| compound | symmetry | system | theory | remark | result |
|---|---|---|---|---|---|
| α-Al2O3(0001) after chlorination, with 5.1 terminal Cl/nm² and 5.1 bridging OH/nm² | - | reaction O-H* + AlCl3 → O-AlCl2* + HCl (first ligand exchange), 1.37 nm² cell | RPBE//r2SCAN+rVV10 | r2SCAN+rVV10 missed its lab check on barriers; a higher saddle may lie on the way | energy barrier, largest rise from a minimum to a saddle point 2.53 eV; ΔE_TS (vs. separated reactants) 3.17 eV; reverse activation energy (largest rise from a minimum to a saddle point) 1.78 eV; effective barrier with desorption included (largest climb from any state to a later one along the reaction path) 3.17 eV |
| hydroxyl-covered hexagonal La2O3(0001) bearing 10.0 OH groups per square nanometer | - | surface O atom (bonded to H and 2 La, and to Al of the adsorbate; donating an H bond to O; 0.2 Å above the adsorbate-free surface's top heavy atom) beside the adsorbed product of the step O-AlEt2* + H2O → O-AlEt(OH)* + C2H6 (earlier: AlEt3 monomer binds at O-H and loses Et as C2H6), coverage 0.83 per nm² | HSE06 ΔSCF on r2SCAN+rVV10 geometries | its lab check passed, but had no case like this; one of several forms of this termination; the surface is metastable, as it has a lower form; the substrate's O line converged slowly; the product may have lower forms; a little less sure, as it converged slowly | XPS chemical shift of O 1s from the substrate component 3.26 eV |
| decomposition of surface-bound CH3CH(CH3)OH to surface-bound CH3C(CH3)OH and H on Mo(110) with 4.5 coadsorbed N(CH3)2 per nm² | - | 1.12 nm² cell | harmonic transition-state theory on RPBE//rev-vdW-DF2 | the layer rearranges into a higher form than its reference, and a lower one may exist; may be too fast, as any rise to the separated fragments isn't counted; the reactant is unbound in this method, so this means little | 200 °C forward rate constant, log10(k/s⁻¹) -20.9; 300 °C forward rate constant, log10(k/s⁻¹) -15.4; 400 °C forward rate constant, log10(k/s⁻¹) -11.5 |
| clean anatase (101) face of TiO2 | - | reaction N2H4 → NHNH2* + H* (dissociative adsorption), 1.16 nm² cell | r2SCAN+rVV10 | charges from the smooth valence density | Bader net charge of the atoms supplied by the gas, at the transition state 0.30 e; adsorbed-product Bader charge summed over the atoms from the gas 0.37 e |
| Ga_Hf defect near the interface between amorphous HfO2 and the amorphous InGa3Zn2O8 beneath it | - | 1.5 Å into the amorphous HfO2 from interface 2, at a site bonded to 6 O | hybrid DFT (HSE06) | one site in one model; includes a wider rearrangement of the stack; involves a charge at which the stack's own anions bond to each other; this method missed its lab check | effective electron correlation energy, U_eff, of the defect in charge state 0 -0.16 eV |
| amorphous In-Zn oxide (In:Zn = 1:5) | - | Zn atom (bonded to 3 O and 1 H; to 3 O without the defect; 1.66 Å from the defect) at interstitial H (charge -1; as H on metal; nearest metals Zn at 1.6 Å, Zn at 1.7 Å, Zn at 2.4 Å, Zn at 2.5 Å and In at 3.1 Å) | LAK on r2SCAN geometries | such values missed their lab check; a learned potential made the glass; usually not the lowest form at this charge | nuclear quadrupole coupling constant C_Q of ⁶⁷Zn 30.1 MHz |
| freestanding Hf0.5Zr0.5O2 membrane with (111) faces and 5 cation layers, derived from the polar oIII polymorph (Pca2_1) | - | polar axis c, Hf and Zr in alternate planes, at -1.5% biaxial strain, bare | r2SCAN+rVV10 | not checked against measurements; includes the effect of the field from its faces' net charge; it may have no barrier to the lower form; only metastable | relative energy (vs. this slab's lowest-energy structure found) 8 meV per cation |
| α-quartz SiO2 | P3221, trigonal | interstitial K atom, charge 0, spin 1/2, about C1 symmetry | DD-PBE0 on HSE06 geometries | this charge is never the stable one | sum of K atomic spin populations 0.00 electrons; sum of O atomic spin populations 0.39 electrons; sum of Si atomic spin populations 0.60 electrons |
| Mg at the coincidence boundary between Cu (111) and hexagonal wurtzite AlN (0001) terminated by Al | - | one solute atom per 0.72 nm², matched at 13:9 surface cells, rotated by 13.9°, AlN strained by -2.2% and -2.2% | RPBE | the same calculation in r2SCAN missed its lab check; an idealized interface, with no sites tried inside the AlN; the conductor would break within itself first; includes a transfer of charge that parted faces wouldn't have | change in Griffith work of interfacial separation per solute atom (Rice-Wang, negative if embrittling), solute on the AlN fracture surface 0.19 eV |
| Si(100)-(2×1) with the dangling bond of each dimer atom saturated by H | - | band of the C-H stretch of CH2 bonded to C and N (the 3rd highest in wavenumber of 4 such; one mode per cell) at the reacting site after the step Si-H* + Hf(NEt2)4 → Si-Hf(NEt2)3* + HNEt2, 1.2 nm² cell | rev-vdW-DF2 | the product may have lower forms | bond length averaged over the stretching bonds 1.119 Å |
| TiI4 adsorbed on the Al-terminated Al3Ti(110) surface pre-covered by 17.1 H nm⁻² | - | 1.4 nm² cell | r2SCAN+rVV10//rev-vdW-DF2 | the same calculation in rev-vdW-DF2 missed its lab check on clean surfaces; the surface itself rearranges; the layer rearranges into a higher form than its reference, and a lower one may exist; an adsorbed state may be short-lived; it may split as it lands; the search may have missed a lower arrangement of the layer | energy of adsorption (negative = exothermic) -1.41 eV |
| gas-phase protolysis SiH(N(CH3)2)3 + HCOOH → SiH(N(CH3)2)2(OCHO) + HN(CH3)2 | - | - | ωB97X-D3(BJ) | - | Δ‡S at 298 K and 1 bar (singlet PES, referenced to separated reactants) -192.4 J/(mol K); ZPE correction to the singlet barrier height measured from the isolated reactants 4.4 kJ mol⁻¹ |
| O_2Ge≡Si• near the interface of SiO2 on Ge(001) | - | 1.1 Å into the amorphous SiO2 from interface 2 | hybrid DFT (HSE06) | one site in one model; one charge is only metastable; a nearby site is lower; a lower state of another sort isn't counted; this method missed its lab check | optical (vertical) transition level ε_opt(-1→0) above the valence band edge of Ge 0.46 eV; structural relaxation energy after vertical charging, q = -1 to q = 0 0.47 eV; ΔQ (0/-1) 4.0 amu^½ Å |
| clean (001) face of TiSi2 in the C54 structure | - | C atom (bonded to 3 H and B) of intact adsorbed BMe3, coverage 0.64 per nm² | r2SCAN on r2SCAN+rVV10 geometries | the thin slab distorts; the surface is metastable, as it has a lower form; a bond of the surface opens | ground-state Bader charge of C -0.63 e; Bader charge of C with the core hole (hole charge included) -1.34 e; Bader electron gain ΔN of the adsorbate in response to core ionization (overestimates the transferred charge) 0.54 |
| bare (110)-oriented W | - | band of the C-C stretch of CH bonded to two C and W (mixed with the bend of CH bonded to two C and W; the higher in wavenumber of 2 such; 2 modes per cell) at the reacting site after the step RuCp2 → Ru(C5H5)* + C5H5*, 1.1 nm² cell | r2SCAN+rVV10 | not checked against measurements; the product may have lower forms | IR intensity per cell with the field normal to the surface 0.1 km/mol |
| PH3 on zincblende ZnS(110), H2S coverage one per top Zn with 1/3 dissociative (SH + H) | - | coverage 0.82 per nm², intact | r2SCAN+rVV10 | - | adsorption-induced deformation energy of the surface 0.02 eV; energy cost of distorting the adsorbate from its free geometry to its adsorbed geometry 0.01 eV; interaction energy between the distorted adsorbate and distorted surface -0.34 eV; nonlocal dispersion contribution to the adsorption energy -0.14 eV; ΔZPE_ads 0.05 eV; harmonic wavenumber of the highest-frequency adsorbate mode 2438 1/cm |